Q: What does ωB97M-V/SMD//B3LYP-D4 give for Ge–Si bond oxidation by peracetic acid in water (Ge(GeH₃)(SiH₃)(OH)–SiH₃ cluster model of SiGe) (3 further explicit waters, etchant at 1 mol/L, multistep oxidation) (remark: this method missed its lab check; in ωB97M-V/SMD it lies below a neighboring minimum, so is no barrier from that side)?
A: The G(TS2) − G(separated reactants) for H transfer at 25 °C is 65.9 kJ/mol.

Q: What does LC-ωPBE-D3(BJ)/SMD//B3LYP-D4 give for the aqueous oxidation of the Ge-Si bond of Ge(SiH3)(OH)2-SiH3 (a cluster model of SiGe) by HO2⁻ (1 further explicit water, etchant at 1 mol/L, multistep oxidation) (remark: this method missed its lab check; no saddle was found, so a constrained structure stands in for it; with so few waters the separated reactants lie too high, so the etchant seems too reactive)?
A: The ΔG(isolated reactants → transition state 2) for cleavage of the Ge–Si bond at 25 °C is 19.9 kJ/mol.

Task: estimate the DLPNO-CCSD(T)/CBS//B3LYP-D4 plus ωB97M-V/SMD solvation result for the aqueous cleavage of the Ge-Si bond of Ge(SiH3)(OH)2-SiH3 (a cluster model of SiGe) by HF2⁻ (1 further explicit water, etchant at 1 mol/L, associative path) (remark: this method missed its lab check; no saddle was found, so a constrained structure stands in for it; with so few waters the separated reactants lie too high, so the etchant seems too reactive).
Answer: ΔG(isolated reactants → transition state 2) for cleavage of the Ge–Si bond at 25 °C 139.7 kJ/mol

Q: What does PBE0-D3(BJ)/SMD//B3LYP-D4 give for the aqueous-phase attack of the OH⁻ ion that cleaves the Si–N bond of Si(NH₂)₃-NHSi(OH)₃ (a cluster representing silicon nitride) (3 further explicit waters, etchant at 1 mol/L, associative path) (remark: this method missed its lab check; in ωB97M-V/SMD it lies below a neighboring minimum, so is no barrier from that side)?
A: The ΔG(TS2, 2 H transfers) vs. separated reactants at 25 °C is 27.8 kJ/mol and the Gibbs free energy change at 25 °C from the separated reactants to transition state 4 (H-transfer step) is -1.4 kJ/mol.

Task: estimate the PBE0-D3(BJ)/SMD//B3LYP-D4 result for the splitting of the Si–Si bond of the SiGe model cluster SiH(GeH₃)₂-SiH₃ in water with HF₂⁻ as the etching species (3 further explicit waters, etchant at 1 mol/L, associative path) (remark: this method missed its lab check; no saddle was found, so a constrained structure stands in for it).
Answer: G_rel of the second TS (Si–Si bond rupture, 25 °C, zero at the isolated reactants) 126.5 kJ/mol

Q: What does ωB97M-V/SMD//B3LYP-D4 give for the aqueous cleavage of the Si-N bond of Si(NH2)3-NH2 (a cluster model of silicon nitride) by HF with acetic acid (3 further explicit waters, etchant at 1 mol/L, its parts already together, associative path) (remark: this method missed its lab check; in ωB97M-V/SMD it lies below a neighboring minimum, so is no barrier from that side)?
A: The G(TS2) − G(separated reactants) for H transfer at 25 °C is -51.1 kJ/mol, the ΔG‡ for Si-O bond formation via TS3 measured from the separated reactants at 25 °C is -44.0 kJ/mol and the Gibbs free energy change at 25 °C from the separated reactants to transition state 4 (H-transfer step) is -53.8 kJ/mol.

Q: What does r²SCAN-D4/SMD//B3LYP-D4 give for the aqueous cleavage of the Si-O bond of Si(OH)2-O in the ring Si(OH)2O(Si(OH)2O) (a cluster model of strained SiO2) by HF with H3O⁺ (3 further explicit waters, etchant at 1 mol/L, its parts already together, associative path) (remark: this method missed its lab check; a structure keeps a stray imaginary mode)?
A: The Gibbs free energy of TS2 (Si–O bond cleavage with 3 H transfers) relative to the separated reactants at 25 °C is 2.7 kJ/mol.

Q: What does ωB97M-V/SMD//B3LYP-D4 give for H₃PO₄-assisted hydrolysis of the Si–N bond in the silicon nitride cluster model SiH(OH)₂-NHSiH₃ in aqueous solution (3 further explicit waters, etchant at 1 mol/L, associative path) (remark: this method missed its lab check; in ωB97M-V/SMD it lies below a neighboring minimum, so is no barrier from that side)?
A: The G(TS2) − G(separated reactants) for H transfer at 25 °C is 16.3 kJ/mol.

Task: estimate the LC-ωPBE-D3(BJ)/SMD//B3LYP-D4 result for Si–Ge bond cleavage in SiH₃-GeH₃ (a cluster model of SiGe) by OH⁻ in aqueous solution (3 further explicit waters, etchant at 1 mol/L, associative path) (remark: this method missed its lab check; no saddle was found, so a constrained structure stands in for it; in ωB97M-V/SMD it lies below a neighboring minimum, so is no barrier from that side).
Answer: ΔG(isolated reactants → transition state 2) for cleavage of the Si–Ge bond at 25 °C 46.2 kJ/mol

Q: What does ωB97M-V/SMD//B3LYP-D4 give for the cleavage of the Si–Cl bond in Si(SiH₃)₃–Cl (a cluster model of halogen-etched silicon) by H₃PO₄ in aqueous solution (3 further explicit waters, etchant at 1 mol/L, associative path) (remark: this method missed its lab check; no saddle was found, so a constrained structure stands in for it)?
A: The ΔG(isolated reactants → transition state 2) for cleavage of the Si–Cl bond at 25 °C is 69.9 kJ/mol.

Task: estimate the ωB97M-V/SMD//B3LYP-D4 result for the aqueous cleavage of the Si-O bond of Si(CH2NH2)(OH)2-OSiH3 (a cluster model of a low-k film or a silane's monolayer) by HF with H3O⁺ (3 further explicit waters, etchant at 1 mol/L, its parts already together, associative path) (remark: this method missed its lab check; in ωB97M-V/SMD it lies below a neighboring minimum, so is no barrier from that side).
Answer: G(TS2) − G(separated reactants) for H transfer at 25 °C -60.7 kJ/mol

Task: estimate the PBE0-D3(BJ)/SMD//B3LYP-D4 result for Si–Si bond breaking by F⁻ attack on Si(SiH₃)F₂-SiH₃ in water (cluster model for Si) (3 further explicit waters, etchant at 1 mol/L, associative path) (remark: this method missed its lab check; no saddle was found, so a constrained structure stands in for it).
Answer: G_rel of the second TS (Si–Si bond rupture, 25 °C, zero at the isolated reactants) 57.9 kJ/mol

Task: estimate the ωB97M-V/C-PCM//B3LYP-D4 result for the aqueous cleavage of the Si-N bond of SiF-NH at a corner of the cage Si4(NH)6, whose other corners bear H (a cluster model of silicon nitride) by HF (3 further explicit waters, etchant at 1 mol/L, associative path) (remark: this method missed its lab check; in ωB97M-V/SMD it lies below a neighboring minimum, so is no barrier from that side).
Answer: ΔG(isolated reactants → transition state 2) for cleavage of the Si–N bond at 25 °C -34.7 kJ/mol

Task: estimate the ωB97M-V/SMD//B3LYP-D4 result for the aqueous cleavage of the Si-O bond of Si(OSiH3)2(SiH3)-OSiH3 (a cluster model of silicon's native oxide) by water (3 further explicit waters, in pure water, associative path) (remark: this method missed its lab check; in ωB97M-V/SMD it lies below a neighboring minimum, so is no barrier from that side).
Answer: free energy of the second transition state (Si–O bond breaking and hydrogen transfer) with respect to the isolated reactants at 25 °C 73.4 kJ/mol

Q: What does LC-ωPBE-D3(BJ)/SMD//B3LYP-D4 give for Ge–Ge bond oxidation in GeF₃-GeH₃ (a germanium cluster model) by H₂O₂ in aqueous solution (3 further explicit waters, etchant at 1 mol/L, multistep oxidation) (remark: this method missed its lab check; the vibrations don't confirm a saddle)?
A: The relative Gibbs energy of TS2 at 25 °C (forming Ge–O bond, 2 H transfers, separated reactants = 0) is 71.9 kJ/mol.

Task: estimate the LC-ωPBE-D3(BJ)/SMD//B3LYP-D4 result for the aqueous-phase attack of the H₂F₃⁻ ion that cleaves the Si–N bond of Si(NHSiH₃)₂(OH)-NHSiH₃ (a cluster representing silicon nitride) (3 further explicit waters, etchant at 1 mol/L, associative path) (remark: this method missed its lab check; in ωB97M-V/SMD it lies below a neighboring minimum, so is no barrier from that side).
Answer: ΔG(isolated reactants → transition state 2) for cleavage of the Si–N bond at 25 °C 14.5 kJ/mol

Q: What does ωB97M-V/C-PCM//B3LYP-D4 give for the aqueous cleavage of the Si-Si bond of SiH3-SiH3 (a cluster model of silicon) by HO2⁻ (keeping its O-O bond) (3 further explicit waters, etchant at 1 mol/L, associative path) (remark: this method missed its lab check; no saddle was found, so a constrained structure stands in for it)?
A: The G_rel of the second TS (Si–Si bond rupture, 25 °C, zero at the isolated reactants) is 39.5 kJ/mol.

Task: estimate the r²SCAN-D4/SMD//B3LYP-D4 result for the aqueous cleavage of the Si-O bond of SiF3-OB(OH)3⁻ (a cluster model of borosilicate glass) by water (3 further explicit waters, in pure water, associative path) (remark: this method missed its lab check; in ωB97M-V/SMD it lies below a neighboring minimum, so is no barrier from that side).
Answer: G(TS2) − G(separated reactants) for H transfer at 25 °C 6.4 kJ/mol

Q: What does DLPNO-CCSD(T)/CBS//B3LYP-D4 plus ωB97M-V/SMD solvation give for Si–O bond cleavage in Si(OSiH₃)(OH)₂-OSiH₃ (a cluster model of SiO₂) by HF₂⁻ in aqueous solution (3 further explicit waters, etchant at 1 mol/L, associative path) (remark: this method missed its lab check; in ωB97M-V/SMD it lies below a neighboring minimum, so is no barrier from that side; the vibrations don't confirm a saddle)?
A: The G(TS2) − G(separated reactants) for H transfer at 25 °C is 37.7 kJ/mol.

Q: What does LC-ωPBE-D3(BJ)/SMD//B3LYP-D4 give for the Si(OH)₃-OAs(OH)₂ + H₃PO₄ reaction (aqueous, Si-O cleavage, As-doped oxide cluster model) (3 further explicit waters, etchant at 1 mol/L, associative path) (remark: this method missed its lab check; in ωB97M-V/SMD it lies below a neighboring minimum, so is no barrier from that side)?
A: The G(TS2) − G(separated reactants) for H transfer at 25 °C is 54.2 kJ/mol.

Task: estimate the r²SCAN-D4/SMD//B3LYP-D4 result for the aqueous cleavage of the Si-N bond of Si(OH)2-NH in the ring Si(OH)2NH(SiH2NH) (a cluster model of silicon nitride) by OH⁻ (3 further explicit waters, etchant at 1 mol/L, associative path) (remark: this method missed its lab check; in ωB97M-V/SMD it lies below a neighboring minimum, so is no barrier from that side).
Answer: Gibbs free energy of TS2 (Si–N bond cleavage with 2 H transfers) relative to the separated reactants at 25 °C -15.1 kJ/mol

Q: What does ωB97M-V/SMD//B3LYP-D4 give for the aqueous cleavage of the In-P bond of In(OH)2(H2O)-PH2 (a cluster model of InP) by water (helped by NH3) (3 further explicit waters, etchant at 1 mol/L, hydrolysis) (remark: this method missed its lab check; in ωB97M-V/SMD it lies below a neighboring minimum, so is no barrier from that side; includes the metal's uptake of water; the metal may hold too few waters)?
A: The ΔG(isolated reactants → transition state 2) for cleavage of the In–P bond at 25 °C is 24.4 kJ/mol.

Q: What does ωB97M-V/C-PCM//B3LYP-D4 give for the aqueous PO(OH)₂-OSi(OH)₃ + H2O reaction (P–O cleavage, cluster model of phosphosilicate glass) (3 further explicit waters, in pure water, associative path) (remark: this method missed its lab check; in ωB97M-V/SMD it lies below a neighboring minimum, so is no barrier from that side)?
A: The G(TS2) − G(separated reactants) for H transfer at 25 °C is 95.6 kJ/mol.

Q: What does r²SCAN-D4/SMD//B3LYP-D4 give for H₂PO₄⁻-mediated hydrolysis of the Si–O linkage in the SiO₂ model compound Si(OSiH₃)F₂-OSiH₃ under aqueous conditions (3 further explicit waters, etchant at 1 mol/L, associative path) (remark: this method missed its lab check; in ωB97M-V/SMD it lies below a neighboring minimum, so is no barrier from that side)?
A: The G(TS2) − G(separated reactants) for H transfer at 25 °C is 9.2 kJ/mol and the Gibbs free energy change at 25 °C from the isolated reactants to the third transition state (transfer of hydrogen) is 21.9 kJ/mol.